DFT results

According to r2SCAN+rVV10, Sr4Ge2Bi5 in P2/m has a Re(ε) at 633 nm of -6.1 and an absorptive part ε_2 of the complex permittivity for 633 nm light of 14.
At the r²SCAN level, Mg3InGa4 in Pmma shows a Re(ε) at 633 nm of -35 and an absorptive part ε_2 of the complex permittivity for 633 nm light of 21.
At the r²SCAN level, HfZrZn2In in Amm2 shows a Re(ε) at 633 nm of 3.6 and an absorptive part ε_2 of the complex permittivity for 633 nm light of 21.
At the r2SCAN+rVV10 level, CaSnSb in Cmcm shows a Re(ε) at 633 nm of -12 and an absorptive part ε_2 of the complex permittivity for 633 nm light of 21.
At the r²SCAN level, BaMgZn2Al2 in P-3m1 shows a Re(ε) at 633 nm of 0.62 and an absorptive part ε_2 of the complex permittivity for 633 nm light of 35.
At the r²SCAN level, W3RuIr2 in P4/mmm shows a Re(ε) at 633 nm of 3.4 and an absorptive part ε_2 of the complex permittivity for 633 nm light of 27.
According to r²SCAN, CaLa3Al8 in P3m1 has a Re(ε) at 633 nm of -4.3 and an absorptive part ε_2 of the complex permittivity for 633 nm light of 28.
At the r²SCAN level, SrNi6Al12 in R-3m shows a Re(ε) at 633 nm of -1.3 and an absorptive part ε_2 of the complex permittivity for 633 nm light of 28.
At the r²SCAN level, ScAgAl2 in Pnma shows a Re(ε) at 633 nm of -0.01 and an absorptive part ε_2 of the complex permittivity for 633 nm light of 30.
At the r²SCAN level, Hf2RuAu3 in P4mm shows a Re(ε) at 633 nm of 16 and an absorptive part ε_2 of the complex permittivity for 633 nm light of 15.
According to r²SCAN, Mg3InGa8 in P3m1 has a Re(ε) at 633 nm of -43 and an absorptive part ε_2 of the complex permittivity for 633 nm light of 30.
At the r²SCAN level, BaCaAg4 in P6/mmm shows a Re(ε) at 633 nm of -9.8 and an absorptive part ε_2 of the complex permittivity for 633 nm light of 12.
According to r²SCAN, TiPdCuAu in I-4m2 has a Re(ε) at 633 nm of 7.9 and an absorptive part ε_2 of the complex permittivity for 633 nm light of 23.
According to r²SCAN, La4Zn3Ge in P4/mmm has a Re(ε) at 633 nm of -3.2 and an absorptive part ε_2 of the complex permittivity for 633 nm light of 22.
At the r²SCAN level, Ca2CuAs2 in C2/m shows a Re(ε) at 633 nm of 15 and an absorptive part ε_2 of the complex permittivity for 633 nm light of 11.
At the r²SCAN level, Mg3Mo2Al18 in Fd-3m shows a Re(ε) at 633 nm of -5.5 and an absorptive part ε_2 of the complex permittivity for 633 nm light of 39.